DFT results

- CuAgW in No. 107: DFT (PBEsol) lowest optical phonon frequency at Γ (imaginary shown as negative) 109.4 cm⁻¹
- InPu in No. 123, (1 1 0) face, 6.6 Å film: r2SCAN meta-GGA E_vac − E_F 3.2 eV
- CoAgCu3 in R3m, neutral Co vacancy, 35-atom cell: DFT (PBEsol) average DOS within approximately ±0.4 eV of the Fermi level 0.613 states/eV per atom, spin polarization around the Fermi energy -47.87 %, net magnetic moment of the simulation cell (spin only) 9.175 Bohr magnetons, largest local spin magnetic moment μ_spin 1.603 Bohr magnetons
- HfTa5Mo4 in P4/mmm, (101) surface, 9.5 Å film: r2SCAN meta-GGA surface energy γ 3.0 J m⁻²
- TlOCl (thallium oxychloride) in No. 59, two-dimensional crystal, 3 layers: DFT-LDA calculated lowest direct bandgap 1.202 eV
- Ga2SeSTe in No. 9: r2SCAN meta-GGA mean Ga–neighbor distance (4 nearest neighbors) 2.437 Å
- HfZrAu2Ge4 in P4mm, neutral Zr vacancy, 32-atom cell: vdW-DF2 average DOS within approximately ±0.4 eV of the Fermi level 0.459 states/eV per atom
- Rh3Ru, slab cut parallel to the (100) plane, about 8 Å thick: DFT (PBEsol) E_vac − E_F 5.2 eV
- GaAuZr4N2 in No. 187, (11-20) face, 8.1 Å film: BEEF-vdW average DOS within approximately ±0.2 eV of the Fermi level 0.641 states/eV per atom
- In3Hg2Ag3Te4Se4 in No. 3: r2SCAN+D4 mixing enthalpy with respect to P-4 Ag3Hg2In3Te8 and P-4 Ag3Hg2In3Se8 11.52 meV per atom
- ordered Ga0.7Al0.3 in No. 12: rev-vdW-DF2 average DOS within approximately ±0.2 eV of the Fermi level 0.368 states/eV per atom
- Ir5Mo4Mg in No. 123, (1 0 1) face, 11.0 Å film: r2SCAN meta-GGA avg. NN distance r_NN 2.641 Å, height difference between the highest and lowest nuclei in the film 10.34 Å, shortest nearest-neighbor distance 2.537 Å